First-principles data

Task: estimate the r2SCAN+rVV10 result for orthorhombic Zn2BaSb2 (space group Pnma).
Answer: rms displacement along one axis at 298 K (Ba) 0.121 Å, rms displacement along one axis at 298 K (Zn) 0.123 Å and rms displacement along one axis at 298 K (Sb) 0.107 Å

Task: estimate the r2SCAN + SOC result for hole transport in orthorhombic PtBa2O3 (space group Immm) (remark: The undoped crystal's own electrons and holes change the coefficient by 10 μV/K or more up to 10¹⁸ per cm³ at 300 K, up to 10²⁰ at 600 K and up to 10²⁰ at 900 K, and the second set's often at heavier doping and lower temperature too. Those values, of which some even have their sign reversed, hang on the gap, and on giving electrons and holes the same relaxation time. r2SCAN usually makes a gap too narrow. HSE06 gives these bands a gap of 1.71 eV).
Answer: Seebeck coefficient at 600 K (doping 1e+18 per cm³) -273 μV/K, Seebeck coefficient at 600 K (doping 1e+19 per cm³) -13 μV/K, Seebeck coefficient at 600 K (doping 1e+20 per cm³) 304 μV/K and Seebeck coefficient at 600 K (doping 1e+21 per cm³) 138 μV/K

Task: estimate the r2SCAN + SOC result for electron carriers in orthorhombic Sr4Ba3O7 (space group Immm).
Answer: Seebeck coefficient at 600 K (doping 1e+18 per cm³) -600 μV/K, Seebeck coefficient at 600 K (doping 1e+19 per cm³) -402 μV/K, Seebeck coefficient at 600 K (doping 1e+20 per cm³) -210 μV/K and Seebeck coefficient at 600 K (doping 1e+21 per cm³) -68 μV/K

Q: What does r²SCAN give for monoclinic TiGe2O6 (space group C2/c) (at 600 K)?
A: The frequency below which heat is carried in 100 nm grains (50%) is 105 cm-1 and the frequency below which heat is carried in 100 nm grains (90%) is 491 cm-1.

Task: estimate the r2SCAN+rVV10 result for tetragonal ordered Ba0.5Ca0.5Te2 (space group P4/nbm).
Answer: highest phonon frequency 205 cm-1, highest longitudinal phonon frequency at gamma 205 cm-1, mean phonon frequency 99 cm-1, Debye temperature of the mean phonon frequency 190 K, widest phonon gap 10 cm-1 and zero point energy 18.5 meV/atom

Q: What does r2SCAN + SOC give for cubic antiperovskite BiCa3N (remark: The undoped crystal's own electrons and holes change the coefficient by 10 μV/K or more up to 10¹⁸ per cm³ at 600 K and up to 10¹⁹ at 900 K, and the second set's often at heavier doping and lower temperature too. Those values hang on the gap, and on giving electrons and holes the same relaxation time. r2SCAN usually makes a gap too narrow. HSE06 gives these bands a gap of 0.63 eV)?
A: The undoped conductivity over relaxation time (300 K) is 0.00073 ×10¹⁸ per Ω m s, the undoped conductivity over relaxation time (600 K) is 0.086 ×10¹⁸ per Ω m s and the undoped conductivity over relaxation time (900 K) is 0.53 ×10¹⁸ per Ω m s.

Q: What does PBEsol+U give for triclinic V4CrMnO12 (space group P1) (remark: without LO-TO splitting)?
A: The top optical phonon is 936 cm-1.

Task: estimate the r²SCAN result for cubic V4MnSe8 (space group F-43m) (at 300 K).
Answer: median free path (heat carriers) 140 nm, median speed (heat carriers) 2.3 km/s and median lifetime (heat carriers) 48 ps

Task: estimate the r²SCAN result for monoclinic HfCu2Te2Se (space group C2/m) (at 600 K).
Answer: frequency below which heat is carried in 100 nm grains (50%) 33 cm-1 and frequency below which heat is carried in 100 nm grains (90%) 71 cm-1

Q: What does r²SCAN give for pseudowollastonite-type barium metagermanate?
A: The vibrational free energy (50 K) is 61 meV/atom, the vibrational free energy (100 K) is 58 meV/atom, the vibrational free energy (200 K) is 45 meV/atom, the vibrational free energy (298 K) is 24 meV/atom, the vibrational free energy (600 K) is -78 meV/atom and the vibrational free energy (1000 K) is -269 meV/atom.

Q: What does r2SCAN+U and HSE06 give for monoclinic Co2LiP3O10 (space group P21/m)?
A: The strongest infrared line is 913 cm-1, the strongest infrared line's intensity is 1932 km/mol, the total infrared intensity is 11768 km/mol and the highest polar longitudinal frequency is 1267 cm-1.

Q: What does HSE06 + SOC give for hole transport in tetragonal Sr2Ba2As2O (space group I4/mmm)?
A: The Seebeck coefficient at 600 K (doping 1e+18 per cm³) is 487 μV/K, the Seebeck coefficient at 600 K (doping 1e+19 per cm³) is 294 μV/K, the Seebeck coefficient at 600 K (doping 1e+20 per cm³) is 134 μV/K and the Seebeck coefficient at 600 K (doping 1e+21 per cm³) is 72 μV/K.